Simulation summary

At the r2SCAN+SOC level, W at the Zr position (site 1 of 3) in Zr5Ti3N8 (P4/mmm) (10% W-doped) shows an electronic DOS in a window of about ±0.4 eV centered on the Fermi energy of 0.387 states/eV per atom.

According to r2SCAN+rVV10, PtPdAuGa (P4mm) has an electronic DOS in a window of about ±0.4 eV centered on the Fermi energy of 0.259 states/eV per atom.

According to HSE06, Ti5Se4 (I4/m) has an electronic DOS in a window of about ±0.4 eV centered on the Fermi energy of 0.537 states/eV per atom.

According to r2SCAN, a neutral Te-on-Pd antisite (site 4 of 4) in Pd9Ni2Te (P4/mmm) (calculated in a cell of 24 atoms) (remark: doubtful: the cells may be in different spin or electronic states, so their differences needn't come from the stated change) has an electronic DOS in a window of about ±0.4 eV centered on the Fermi energy of 0.873 states/eV per atom, a spin polarization around the Fermi energy of -32.99 %, a total spin moment per cell of 6.146 μ_B and a largest local magnetic moment (spin contribution) of 1.159 μ_B.

According to r2SCAN+D3(BJ), a neutral Y interstitial in Y5Au2Sb (I4/mcm) (32-atom cell) has an electronic DOS in a window of about ±0.4 eV centered on the Fermi energy of 0.734 states/eV per atom.

According to PBEsol, a neutral native Si interstitial in Zr5TaSi4 (P4/m) (calculated in a cell of 30 atoms) has an electronic DOS in a window of about ±0.4 eV centered on the Fermi energy of 0.492 states/eV per atom.

At the LDA level, Sn at the Si position (next to 1 Mo, 5 Pt and 2 Si) in MoPt2Si3 (Pmc2_1) (1-in-12 replacement) shows an electronic DOS in a window of about ±0.4 eV centered on the Fermi energy of 0.225 states/eV per atom.

At the r2SCAN+SOC level, a neutral Hf-on-Rh antisite (site 2 of 3) in La2HfRh4Ge3 (P-4m2) (calculated in a cell of 30 atoms) shows an electronic DOS in a window of about ±0.4 eV centered on the Fermi energy of 0.607 states/eV per atom.

At the r2SCAN level, Li substituting for Cu in Pt7Cu2 (P-31m) (1 in 6) shows an electronic DOS in a window of about ±0.4 eV centered on the Fermi energy of 0.959 states/eV per atom.

At the r2SCAN level, Ir2RhS8 (P-1) shows an electronic DOS in a window of about ±0.4 eV centered on the Fermi energy of 0.319 states/eV per atom and a mixing enthalpy with respect to R-3 Ir3S8 and R-3 Rh3S8 of 3.254 meV per atom.

According to rVV10, Ti at the Ga position in Heusler Co2MnGa (Fm-3m) (1-in-8 replacement) has an electronic DOS in a window of about ±0.4 eV centered on the Fermi energy of 0.679 states/eV per atom, a spin polarization around the Fermi energy of 56.13 %, a total spin moment per cell of 33.17 μ_B and a largest local magnetic moment (spin contribution) of 2.761 μ_B.

According to HSE06, Zr2TiMoSe8 (C2/m) has an electronic DOS in a window of about ±0.4 eV centered on the Fermi energy of 0.387 states/eV per atom.

At the PBEsol level, CsCl-type ZrZn shows an electronic DOS in a window of about ±0.4 eV centered on the Fermi energy of 0.513 states/eV per atom.

At the r2SCAN+rVV10 level, MgLaNi2Si2 (C2/m) shows an electronic DOS in a window of about ±0.4 eV centered on the Fermi energy of 0.571 states/eV per atom.

At the PBEsol level, MgAg5Zn (P4/mmm) shows an electronic DOS in a window of about ±0.4 eV centered on the Fermi energy of 0.311 states/eV per atom.

According to r2SCAN, B substituting for C (next to 4 Hf and 2 Zr) in HfZr2C3 (I4/mmm) (1 in 15) has an electronic DOS in a window of about ±0.4 eV centered on the Fermi energy of 0.174 states/eV per atom.

At the PBEsol level, a neutral vacancy on the Ca sublattice in Ca2Ni4ZnP3 (P-4m2) (calculated in a cell of 30 atoms) shows an electronic DOS in a window of about ±0.4 eV centered on the Fermi energy of 0.535 states/eV per atom.

At the HISS level, V15Co (Cmmm) shows an electronic DOS in a window of about ±0.4 eV centered on the Fermi energy of 1.032 states/eV per atom.

According to BEEF-vdW, SrPd3Ag2 (P6/mmm) has an electronic DOS in a window of about ±0.4 eV centered on the Fermi energy of 0.394 states/eV per atom.

According to LDA, Hf substituting for Sc in ScCuIn (P63/mmc) (1 in 12) has an electronic DOS in a window of about ±0.4 eV centered on the Fermi energy of 0.688 states/eV per atom.

According to r2SCAN+rVV10, BaMn2PAs (I4mm) (remark: doubtful: it relaxed to a cell whose proportions differ from the given one's by over 8%) has an electronic DOS in a window of about ±0.4 eV centered on the Fermi energy of 0.604 states/eV per atom, a spin polarization around the Fermi energy of -21.87 % and a largest local magnetic moment (spin contribution) of 3.925 μ_B.

According to r2SCAN+D3(BJ), Hf3TaS2Se6 (P2/m) has an electronic DOS in a window of about ±0.4 eV centered on the Fermi energy of 0.284 states/eV per atom, a Voigt–Reuss–Hill shear modulus of 26.63 GPa, a Young's modulus E in the Hill approximation of 64.39 GPa and a polycrystalline Poisson's ratio ν (Hill average) of 0.209.

According to r2SCAN+rVV10, a neutral B interstitial defect in CaLaCo4P4 (P4/mmm) (calculated in a cell of 40 atoms) has an electronic DOS in a window of about ±0.4 eV centered on the Fermi energy of 0.490 states/eV per atom, a spin polarization around the Fermi energy of 12.35 %, a total spin moment per cell of 11.46 μ_B and a largest local magnetic moment (spin contribution) of 0.758 μ_B.

According to PBEsol, MgRh2Bi4 (R-3m) has an electronic DOS in a window of about ±0.4 eV centered on the Fermi energy of 0.532 states/eV per atom.